{"formula": "Si at the interface of a Σ13 (510)[001] symmetric tilt bicrystal of fcc Al", "case": "on Al sites, solute coverage 2.46 atoms/nm²", "xc": "r²SCAN", "closest Si-Al approach [Å]": 2.60, "change in grain boundary normal expansion with respect to the clean boundary [Å]": -0.17}